DFT results

According to DFT (PBEsol), VNi$_{2}$Al$_{3}$ (space group P4/mmm, no. 123) has a volume of 12 Å³/atom.

According to r2SCAN meta-GGA, zincblende AlP (space group F$\bar{4}$3m, no. 216) has a calculated smallest direct gap of 3.941 eV. In the lab, it shows a smallest direct gap of 3.62 eV (zincblende, 300 K, excitonic gap, photoluminescence).

According to HSE06 hybrid DFT, Ag$_{6}$N$_{2}$O$_{6}$SeS (space group R3, no. 146) has an energy of formation of -0.2 eV/atom.

According to DFT-LDA, Hf$_{4}$InB$_{2}$P (space group P$\bar{6}$m2, no. 187) has a density of states within about 0.2 eV of the Fermi level of 0.493 states/eV per atom.

According to HLE17, ZnSeF (space group C2, no. 5) (+2.4% equibiaxial strain in (001), other strain components zero) has a calculated band gap of 2.3 eV.

At the r2SCAN meta-GGA level, Rb$_{2}$PdF$_{5}$ (space group P4/mmm, no. 123) (+1.2% biaxial strain parallel to (100)) shows a lattice constant c of 4.271 Å, a density of 3.934 g/cm³, a mean distance to the nearest neighbour of 2.247 Å, a shortest distance from Rb to its first shell of neighbours of 3.007 Å, a longest distance from Rb to its first shell of neighbours of 3.060 Å and a strain normal to the (100) plane of -0.558 %.

At the HSEsol level, CaO2 (space group Cmcm) (-1.5% biaxial strain in the (001) plane) shows a calculated band gap of 4.4 eV.

At the HSE06 hybrid DFT level, CaCu$_{4}$P$_{2}$ (space group R$\bar{3}$m, no. 166) (+1% biaxial strain parallel to (0001)) (remark: without LO-TO splitting) shows a top optical phonon of 290 cm-1.

According to r2SCAN meta-GGA, Ir2NiCoAl4 (space group Cmmm) has an energy of formation of -0.8 eV/atom.

According to rev-vdW-DF2, ZrNbGe$_{2}$Sb$_{2}$ (space group P4mm, no. 99) has a bulk modulus of 105 GPa.

At the DFT (PBEsol) level, CsLiSe (space group P4/nmm, no. 129) shows an elastic Debye temperature of 188.1 K.

At the rSCAN level, zincblende Si$_{0.5}$Ge$_{0.5}$ (applied [001]–[110] shear of +1.2%) shows a calculated smallest direct gap of 2.054 eV.

According to PET-MAD-S 1.6 (machine-learned potential), InAlBP$_{3}$ (space group Cm, no. 8) (uniaxially strained by +2.4% along [010]) has a volume of 19 Å³/atom.

At the PET-OMat-S (machine-learned potential) level, ZrNiSi2 (space group P4/nmm) shows a lowest optical phonon at the zone centre (negative if imaginary) of 144.4 cm⁻¹.

At the PBEsol+DMFT level, CoAl$_{4}$ (space group I4/m, no. 87) shows a largest lasting moment of a d shell in the paramagnet of 0.166 μB, a largest instantaneous moment of a d shell of 1.386 μB and a mass enhancement of the quasiparticles of 1.220.

According to r2SCAN meta-GGA, ordered Zn$_{0.5}$Hg$_{0.5}$TiO$_{3}$ (space group R3, no. 146) (uniaxially strained by -1.2% along [0001]) has a calculated smallest direct gap of 3.002 eV.

At the DFT (PBEsol) level, TaZrSi (space group Fmmm) (remark: doubtful: it relaxed to a cell whose proportions differ from the given one's by over 8%) shows a bulk modulus of 176 GPa.

At the rVV10 level, Cd$_{2}$MnI$_{6}$ (space group P$\bar{3}$1m, no. 162) (remark: without LO-TO splitting) shows a top optical phonon of 142 cm-1.

At the DFT (PBEsol) level, Ga$_{4}$Al$_{3}$NAs$_{6}$ (space group R3m, no. 160) (at the lattice parameters of Ga$_{4}$Al$_{3}$NP$_{6}$) (remark: without LO-TO splitting) shows a top optical phonon of 621 cm-1.

At the HSE06 hybrid DFT level, MgRu2Al3 (space group P4/mmm) shows a bulk modulus of 127 GPa.

At the DFT (PBEsol) level, HfGeN$_{2}$O (space group I4mm, no. 107) shows a shear modulus (Hill average) of 34.24 GPa, a Young's modulus (Hill average) of 95.42 GPa, an elastic constant C11 of 169.6 GPa, an elastic constant C12 of 160.8 GPa, an elastic constant C13 of 97.20 GPa and an elastic constant C33 of 301.9 GPa.

At the r²SCAN+SOC level, Ac$_{2}$SH$_{4}$ (space group R$\bar{3}$m, no. 166) shows a calculated band gap of 3.1 eV.

At the HSE06 hybrid DFT level, LaAu$_{2}$Pt$_{3}$ (space group Cmmm, no. 65) shows a calculated band gap of 0.0 eV.

At the SevenNet-0 (machine-learned potential) level, B$_{3}$GaN$_{4}$ (space group P3m1, no. 156) shows a volume of 7 Å³/atom.

At the r2SCAN meta-GGA level, CsAlF$_{4}$ (space group P4/mmm, no. 123) (at the lattice parameters of RbAlF$_{4}$) (remark: without LO-TO splitting) shows a top optical phonon of 717 cm-1.

At the SOGGA level, TiTa2Mo3 (space group Cmm2) shows a volume of 16 Å³/atom.

At the PET-OMat-S (machine-learned potential) level, TiRhCuGa (space group F$\bar{4}$3m, no. 216) (-2.4% biaxial strain parallel to (111)) (remark: without LO-TO splitting) shows a top optical phonon of 243 cm-1.

At the DFT (PBEsol) level, CsZnInBr$_{6}$ (space group P312, no. 149) shows an energy of formation of -1.2 eV/atom.

According to r2SCAN meta-GGA, LaNiAl$_{2}$ (space group Cmcm, no. 63) has an energy of formation of -0.6 eV/atom.

According to DFT-LDA, NiAuSn$_{4}$ (space group P4/mmm, no. 123) has a density of states within about 0.4 eV of the Fermi level of 0.487 states/eV per atom.

According to DFT (PBEsol), PbGe$_{3}$Se$_{2}$Te$_{2}$ (space group Cm, no. 8) has an energy of formation of -0.2 eV/atom.

According to TM, Co$_{2}$ZnSn (space group I4/mmm, no. 139) has a calculated band gap of 0.0 eV.